Within HSE, N substituting for Te in chalcopyrite silver gallium telluride is found to have an acceptor ionization energy (0/1-) of 0.03 eV and an E_CBM - E(0/1-) of 1.24 eV.

Within r²SCAN, the complex formed by the O vacancy and Mg substituting for Ti in anatase (titania) is found to have a complex binding energy for Mg_Ti[2-] + V_O[2+] -> (Mg_Ti–V_O)[0] (> 0 is attractive) of 0.47 eV.